Computed values

Task: estimate the strained cells' stresses (r²SCAN+rVV10) result for Al₂BiSb (space group I4̄2d, #122).
Answer: input longitudinal modulus for the AMSET calculation 91 GPa

Q: What does strained cells' stresses (r²SCAN+rVV10) give for BeHg$_2$Te$_3$ (space group #9)?
A: The input longitudinal modulus for the AMSET calculation is 75 GPa.

Q: What does strained cells' stresses (r²SCAN) give for AlGaCu$_2$SeS$_3$ (space group #1)?
A: The input longitudinal modulus for the AMSET calculation is 133 GPa.

Task: estimate the strained cells' stresses (r²SCAN+rVV10) result for Rb2SnP2 (space group Ibam).
Answer: input longitudinal modulus for the AMSET calculation 35 GPa

Q: What does strained cells' stresses (r²SCAN+U) give for spinel WNa$_2$O$_4$?
A: The input longitudinal modulus for the AMSET calculation is 105 GPa.

Task: estimate the strained cells' stresses (r²SCAN) result for CdCu$_2$SiTe$_2$Se$_2$ (space group #42).
Answer: input longitudinal modulus for the AMSET calculation 91 GPa

Q: What does strained cells' stresses (r²SCAN) give for CdCuAgSiTe$_4$ (space group #82)?
A: The input longitudinal modulus for the AMSET calculation is 75 GPa.

Q: What does strained cells' stresses (r²SCAN+rVV10) give for HgZn3Te4 (space group Pmn21)?
A: The input longitudinal modulus for the AMSET calculation is 78 GPa.

Task: estimate the strained cells' stresses (r²SCAN+rVV10) result for NaCl-type BaPo.
Answer: input longitudinal modulus for the AMSET calculation 52 GPa

Q: What does strained cells' stresses (r²SCAN+rVV10) give for NaCd4P3 (space group R-3m)?
A: The input longitudinal modulus for the AMSET calculation is 84 GPa.

Q: What does strained cells' stresses (r²SCAN+rVV10) give for Hg$_2$MgSe$_3$ (space group #44)?
A: The input longitudinal modulus for the AMSET calculation is 70 GPa.

Q: What does strained cells' stresses (r²SCAN+rVV10) give for GaInCuAgTe$_4$ (space group #82)?
A: The input longitudinal modulus for the AMSET calculation is 77 GPa.